Calculated properties

| crystal | space group | case | functional | remark | formation energy [eV] |
|---|---|---|---|---|---|
| NbCuIn₂ | P4/mmm | neutral V_Nb, pure-element reservoirs, 32-atom supercell | r²SCAN | - | 0.3 |
| TiVCSi | Pmm2 | neutral Vac_C, pure-element reservoirs, 32-atom supercell | HSE06 | doubtful: it includes the strain energy of another functional's geometry | 1.3 |
| Cd₄Hg₃SeTe₆ | P1 | neutral V_Te (site 1 of 6), pure-element reservoirs, 28-atom supercell | r2SCAN+rVV10+SOC | doubtful: it includes the strain energy of another functional's geometry | 2.1 |
| Ni₂AgZnF₈ | Cmmm | neutral Ag_Ni, pure-element reservoirs, 24-atom supercell | r²SCAN | not the ground state; doubtful | 2.9 |